First-principles data

- H interstitial in amorphous In-Sn-Zn-O (In:Sn:Zn = 1:1:1), mean over O sites bonded to 3 In + 1 Sn: r²SCAN (remark: a learned potential made the glass; not checked against measurements) ΔE relative to the O-site average, q = +1 0.15 eV